Calculated properties

PET-MAD-S 1.6 (machine-learned potential) gives Li2BaAs2 in I4/mmm, tetragonal a volume of 21.9 Å³/atom.
PBEsol gives FeNi5 in P4/mmm, tetragonal an energy of formation of -0.02 eV/atom.
SCAN predicts that the (11-20) surface of PbSnTe2 in R-3m, rhombohedral (11.2 Å film) (remark: doubtful: it includes the strain energy of another functional's geometry) has a surface energy of 0.38 J/m2.
r2SCAN+D3(BJ)-ATM predicts that a neutral copper vacancy (V_Cu) (6-fold site) in Cu5Sn in F-43m, cubic (24-atom cell) has a density of states within about 0.4 eV of the Fermi level of 0.384 states/eV per atom.